Computed values

mBEEF gives a neutral vacancy on the tellurium sublattice (V_Te) (site 2 of 2) in a sheet of silicon ditelluride (24-atom cell) a calculated widest gap near the Fermi level of 1.945 eV and a calculated gap between filled and empty levels of 1.945 eV.
PET-OMat-S (machine-learned potential) predicts that Nb2CSe2 in P-3m1 (remark: doubtful: it includes the strain energy of another functional's geometry) has a formation energy of -0.77 eV/atom.
MS2 gives a neutral vacancy on the scandium sublattice (V_Sc) (next to 2 C and 4 N) in Sc₅CN₄ in I4/m, tetragonal (30-atom cell, from the pure elements) (remark: doubtful: it includes the strain energy of another functional's geometry) a formation energy of 8.82 eV.
PBEsol gives a neutral palladium antisite on the lanthanum site (Pd_La) in La₂IrPd₃Ga₄ in P-4m2, tetragonal (30-atom cell, from the pure elements) a formation energy of 2.94 eV.